Sn3GeO5 (space group P21) was studied in DFT-r2SCAN, where its elastic constant (C44) equals 25.8 GPa, its elastic constant (C55) equals 22.0 GPa, its elastic constant (C66) equals 35.6 GPa, its elastic constant (C15) equals 1.0 GPa, its elastic constant (C25) equals -2.2 GPa and its elastic constant (C35) equals -4.4 GPa. Within DFT-r2SCAN, CrMn4Rh10Ga5 (space group R-3m) is found to have a mean Bader charge (Cr) of 1.01 e, a mean Bader charge (Mn) of 0.87 e, a mean Bader charge (Rh) of -0.72 e and a mean Bader charge (Ga) of 0.54 e. Within DFT-HSE06, In2SnSe5 (space group P1) is found to have a calculated band gap of 1.74 eV. Within r2SCAN+rVV10, C11H15N5S (space group P-1) is found to have a distance to the next valence band of 0.07 eV.